HgCdSe2 in R3m; PET-OMat-S (machine-learned potential); minimum optical phonon frequency ω_min at the Γ point (imaginary modes negative) 20.50 cm-1